Calculated properties

r2SCAN gives an Re atom dissolved interstitially in amorphous TaC (relaxation started from the biggest holes in the network, averaged over sites) (remark: this method missed its lab check; a learned potential made the glass; the glass settled further at some sites; an estimate, as the glass settled further at some sites; other atoms move most in some hops; single hops understate the barrier to diffusion) a dissolution energy at the saddle point of the lowest-barrier hop, relative to bulk Re of 1.70 eV.

RPBE on r2SCAN geometries gives an extra In atom in amorphous TiB2 (relaxed from the largest voids, mean over sites) (remark: the same calculation in r2SCAN missed its lab check; a learned potential made the glass; an estimate, as the glass settled further at some sites; some hops end in hardly any well; the glass settled further at some sites; single hops understate the barrier to diffusion) a dissolution energy at the saddle point of the lowest-barrier hop, relative to bulk In of 4.59 eV.